CaCuGe [P6_3/mmc, no. 194] was studied in DFT-PBEsol, where its density equals 5.013 g/cm³, its mean distance to the nearest neighbour equals 2.648 Å, its lattice constant a equals 4.206 Å, its lattice constant c equals 7.621 Å and its mean distance from the Cu site to its 3 nearest neighbours equals 2.428 Å.

Within DFT-PBEsol, Ba2PtCuN [P4/mmm, no. 123] is found to have a density of 7.520 g/cm³, a mean distance to the nearest neighbour of 2.567 Å, a lattice constant a of 5.646 Å, a lattice constant c of 3.791 Å and a mean distance from the Pt site to its 2 nearest neighbours of 1.895 Å.

Within r2SCAN+rVV10, W2TiMoS8 [Pmm2, no. 25] is found to have a density of 5.805 g/cm³, a mean distance to the nearest neighbour of 2.403 Å, a lattice constant a of 3.198 Å, a lattice constant b of 12.30 Å, a lattice constant c of 5.585 Å and a mean distance from the S site to its 3 nearest neighbours of 2.412 Å.

Within DFT-PBEsol, BaGeP2S8 [C2/m, no. 12] is found to have a density of 3.208 g/cm³, a mean distance to the nearest neighbour of 2.170 Å, a lattice constant a of 9.627 Å, a lattice constant b of 6.433 Å, a lattice constant c of 8.985 Å and a β of the conventional cell of 100.6 °.